DFT results

Formula  Case  Theory  Remark  Cl-Ag ICOHP (avg.), added Cl attached to 3 Ag [eV]  ICOBI bond index of the Cl–Ag bonds, averaged over added Cl with Ag coordination number 3
initially clean Ag(100) after adsorption of 9.0 Cl atoms per nm²  A = 1.33 nm² per surface cell  r²SCAN+rVV10  a rebuilt layer, which a real surface needn't reach; from a provisional projection  -1.15  0.19